{"formula": "gaseous Si(NMe2)3(OMe)⁺", "case": "doublet, cation of: tris(dimethylamino)(methoxy)silane", "xc": "ωB97X-D3(BJ)", "widest N–Si–O angle [degrees]": 120}